Computed values

Compound & Space group & System & Method & Result \\
\hline
monoclinic YGaAlN$_{3}$ & P2$_{1}$, #4 & - & GGA-PBEsol & harmonic average of the effective mass of holes over crystal directions 1.347 m_0; arithmetic mean of the Voigt and Reuss shear moduli 66.33 GPa; polycrystalline Young's modulus (Hill) 175.6 GPa; ν (Hill average) 0.323; polycrystalline P-wave velocity 7.164 km/s; polycrystalline transverse sound velocity 3.660 km/s \\
D022 VNi$_{3}$ & - & (100) face, d$_{slab}$ = 8.7 Å & r²SCAN & DOS within ~0.2 eV of E$_{F}$ 1.046 states/eV per atom \\